Calculated properties

1. alpha-cristobalite SiO2 (101) surface carrying 4.9 × 10¹⁴ single silanols/cm², band of the Si-O stretch of OH bonded to Si (mixed with the motion of the slab's own bonds; the higher in wavenumber of 2 such; 2 modes per cell) at the reacting site after the step O-H* + Mo(NtBu)2(NMe2)2 → O-Mo(NtBu)2(NMe2)* + HNMe2, cell area 1.6 nm²: GGA-PBEsol (remark: not checked against measurements; the product may have lower forms) per-cell infrared absorption intensity for light polarized normal to the surface 46 km/mol